Simulation summary

- SiO₂(101) surface (α-cristobalite) bearing 4.9 OH/nm² as single silanols, reaction O-SbCl2* + H → O-SbCl* + HCl (ligand's removal by a hydrogen atom; following O-H* + SbCl3 → O-SbCl2* + HCl; the grafted Sb is bonded to one O of the surface), 1.63 nm² cell: r2SCAN+rVV10 (remark: not checked against measurements) reactant adsorption energy (negative if bound) -0.10 eV, energy change on going from the separated reactants to the separated products -0.63 eV, best-site reaction energy including product desorption, from separated reactants to separated products (best of the sites found) -0.78 eV, energy of the adsorbed products relative to the separated reactants, before desorption -1.03 eV, desorption energy E_des (gaseous product) 0.40 eV
- dimerized Ge(100)-(2×1), θ(H) = 1 ML, one H on every dimer atom, reaction Ge-H* + MgCp2 → Ge-C5H5* + MgH(C5H5) (ligand's swap with surface hydrogen), 1.28 nm² cell: ωB97M-V//r2SCAN+rVV10 (remark: not checked against measurements) reactant adsorption energy (negative if bound) -0.62 eV, energy change on going from the separated reactants to the separated products 1.21 eV, best-site reaction energy including product desorption, from separated reactants to separated products (best of the sites found) 1.11 eV, energy of the adsorbed products relative to the separated reactants, before desorption 0.68 eV, desorption energy E_des (gaseous product) 0.52 eV